Computed values

At the PBE level, a free-standing 2D crystal of GaSb (remark: doubtful) shows a D(E) averaged from about 0.2 eV below to about 0.2 eV above EF of 0.211 states/eV per atom.

At the PBEsol level, Ga3PAs2 in I-4m2 shows an average electron effective mass of 0.05 mₑ.

According to PBE, Ni2MnTl in Fm-3m has a minimum optical phonon frequency ω_min at the Γ point (imaginary modes negative) of 135.7 cm-1.

According to PBE, Hf2VSiO8 in P-4m2 (at 1.5 GPa) (remark: doubtful) has an avg. NN distance rNN of 1.944 Å.

According to r²SCAN, K2Au3 in Immm (+1.2% biaxial strain in the (001) plane) has a D(E) averaged from about 0.2 eV below to about 0.2 eV above EF of 0.197 states/eV per atom, a ΔE vs. the undeformed cell of 3.037 meV per atom and a ⟨σ∥⟩ (tension positive) of 1.419 GPa.

According to r2SCAN+D3(BJ)-ATM, w-BN in P6_3mc ((10-10)-plane biaxial strain: +1.6%) has a ΔE vs. the undeformed cell of 9.664 meV per atom and a ⟨σ∥⟩ (tension positive) of 15.96 GPa.

According to PBE0, ZnCr2O2Se2 in Cm (FM spin arrangement) has a largest local spin magnetic moment μ_spin of 2.645 μB.

According to r²SCAN, La4Y2O9 in C2/m ((001)-plane biaxial strain: -0.75%) has a theoretical lowest direct band-gap energy E_dir of 4.357 eV.

According to SevenNet-0 (machine-learned potential), BaSrTa2O6 in Fm-3m has a Hill-averaged shear modulus GH of 75.21 GPa, a Young's modulus (Voigt–Reuss–Hill average) of 196.7 GPa, a Voigt-Reuss-Hill Poisson ratio ν_VRH of 0.308, a longitudinal sound velocity vl (polycrystalline) of 5.745 km/s, a polycrystalline transverse sound velocity of 3.028 km/s and a Debye temperature ΘD from the average sound velocity of 420.0 K.

At the PBE+U level, Lu2Ni2O5 in Pbam shows a largest local spin magnetic moment μ_spin of 1.740 μB.

At the PBEsol level, Ta4WVC6 in P3m1 (-3.6% equibiaxial strain in (0001), other strain components zero) shows a theoretical bandgap of 0.00 eV.

At the rigid-ion Morse (force field) level, MgZn3O4 in Cm (-0.5% strain applied along the [001] axis) shows a ΔE vs. the undeformed cell of 0.088 meV per atom and a uniaxial stress (tension positive) of -0.484 GPa.

According to PW91, AgScGe2O6 in R-3 (remark: doubtful: it includes the strain energy of another functional's geometry) has a ΔHf of -1.82 eV/atom.

According to PBE, BAlNSb in Pmm2 has a D_calc of 4.851 g/cm^3, an avg. NN distance rNN of 1.902 Å, a cell parameter a of 2.776 Å, a length of lattice vector b of 3.810 Å, a length of lattice vector c of 5.617 Å and an average N-site bond length (2 nearest neighbors) of 1.571 Å.

According to LDA+SOC, 1T-TaS2 has a D(E) averaged from about 0.2 eV below to about 0.2 eV above EF of 0.489 states/eV per atom and a ⟨vF⟩ of 5.380 10⁵ m/s.

At the rev-vdW-DF2 level, Pb8SSe7 in Amm2 shows a ΔHf of -0.57 eV/atom.

According to PBE, PbSi5N8 in R-3m has a volume of 9.7 Å³ per atom.

When unstrained AlN (adamantine, P63mc) is measured, the band gap is 6.2 eV (300 K). At the GW (G0W0 from PBE) level, wurtzite AlN in P6_3mc (+1.12% [1-100]/[0001] shear strain) shows a theoretical lowest direct band-gap energy E_dir of 5.644 eV.

According to GFN1-xTB (tight binding), wurtzite SiGe in P6_3mc ((0001)-plane biaxial strain: +3.6%) has a volume of 24.5 Å³ per atom.

According to LDA, CoNi3Si8 in R-3m (+2% strain applied along the [100] axis) has a volume of 12.7 Å³ per atom.

According to LDA, Mg2AsI in R3m has a C33 of 32.28 GPa, a C44 of 4.71 GPa, a Voigt-Reuss-Hill Poisson ratio ν_VRH of 0.344, a longitudinal sound velocity vl (polycrystalline) of 3.406 km/s, a polycrystalline transverse sound velocity of 1.661 km/s and a Debye temperature ΘD from the average sound velocity of 177.2 K.

According to PBE, AgCd2FeTe4 in Cm ((001)-plane biaxial strain: +2%) has a total magnetic moment per atom of 0.51 μB per atom.

At the LDA level, MgGe2ZrO5 in P3m1 ((0001)-plane biaxial strain: +1.5%) shows a theoretical bandgap of 0.97 eV.

According to PBE+D3(BJ), Cd3SSeTe in P1 (Cm configuration, 71% heteroatomic pairs) has a volume of 29.6 Å³ per atom.

According to r²SCAN, SrCaFeNbO6 in F-43m (remark: doubtful: it includes the strain energy of another functional's geometry) has a ΔHf of -2.66 eV/atom.

At the EAM (force field) level, Pt3Fe in Pm-3m (keeping the Ni3Fe lattice) shows a Hill-averaged shear modulus GH of 63.08 GPa, a Young's modulus (Voigt–Reuss–Hill average) of 183.3 GPa, a C11 of 670.0 GPa, a C12 of 636.8 GPa, a C44 of 140.5 GPa and a Voigt-Reuss-Hill Poisson ratio ν_VRH of 0.453.

At the rigid-ion Morse (force field) level, Ti3SiO8 in Cmmm (+2.4% [010]/[100] shear strain) shows a ΔE vs. the undeformed cell of 1.957 meV per atom and a tangential stress of 2.634 GPa.

At the PBE level, YAlO3 in I4/mcm shows a minimum optical phonon frequency ω_min at the Γ point (imaginary modes negative) of -174.5 cm-1.

At the PBE level, InBi in P4/nmm (+2.4% uniaxial strain along [001], other dimensions held) (remark: without LO-TO splitting) shows a top zone-centre optical mode of 115 cm-1.

According to GW (G0W0 from PBE), GeSiO4 in Cmmm has a theoretical lowest direct band-gap energy E_dir of 5.561 eV.

At the PBE level, Cu2Co3 in P-3m1 shows a total magnetic moment per atom of 1.01 μB per atom.

According to PET-OMat-S (machine-learned potential), CuAu-ordered Ga2AsSb ((001)-plane biaxial strain: +2%) (remark: without LO-TO splitting) has a top zone-centre optical mode of 222 cm-1.